compound; space group; system; functional; result
CaNi4Sn2; I4/mcm, no. 140; -; DFT (r2SCAN); "ρ_calc 7.48 g/cm^3; energy above the convex hull of competing phases -21 meV per atom; cohesive energy Ec 4.20 eV atom⁻¹; Fermi-level density of states 0.57 per eV per atom"
LiCu3AlSbO6; P312; (11-20) surface; DFT (r2SCAN); surface energy per unit area 1.07 J/m2
Ge2Pt5Rh; P21/m, no. 11; -; DFT (r2SCAN); formation energy from the elements -0.33 eV atom⁻¹
β-SiZr; Cmcm, no. 63; (001) surface; DFT (r2SCAN); work function 3.54 eV
Si4TaW; P6422, no. 181; (10-12) surface; DFT (r2SCAN); work function 4.60 eV
GeK2Se3; P21/c, no. 14; -; r2SCAN+rVV10; "minimum energy separation to the next conduction band for states near the CBM 0.12 eV; minimum directional electron effective mass 0.38 m_e; maximum directional electron effective mass 1.38 m_e; energy of the lowest opposite-spin conduction state above the conduction band minimum 0.00 eV; energy of the next band above the CBM at the same k-point, relative to the CBM 0.28 eV; minimum splitting between the top two valence bands near the VBM 0.00 eV"
kesterite Ag2CdS4Sn; -; (112) surface; r2SCAN+rVV10; surface energy per unit area 0.64 J/m2
Mn8Co13As8; I-4m2; (100) surface; DFT (r2SCAN); surface energy per unit area 1.50 J/m2
Ge3Mo2O12; P21/c, no. 14; -; r2SCAN+rVV10; "ρ_calc 5.65 g/cm^3; energy above the convex hull of competing phases 56 meV per atom; cohesive energy Ec 5.37 eV atom⁻¹"
PbPd2Sm; Fm-3m, no. 225; (110) surface; DFT (r2SCAN); work function 3.33 eV
BaP6Th5; P-3m1, no. 164; -; DFT (r2SCAN); formation energy from the elements -1.68 eV atom⁻¹
Cs2TeSe2; Cmc21; -; r2SCAN+rVV10; "ρ_calc 4.76 g/cm^3; energy above the convex hull of competing phases -58 meV per atom; cohesive energy Ec 2.93 eV atom⁻¹"
AsBiTi2; P63/mmc, no. 194; -; DFT (r2SCAN); theoretical Eg 0.00 eV
Sr3AlN3; P21/c; (10-2) surface; r2SCAN+rVV10; surface energy per unit area 1.08 J/m2
hexagonal Mn2P; -; -; DFT (r2SCAN); "G 87 GPa; Young's modulus E 207 GPa"
AlNi7P; Pmmm, no. 47; -; DFT (LDA); "ρ_calc 8.14 g/cm^3; Fermi-level density of states 0.63 per eV per atom"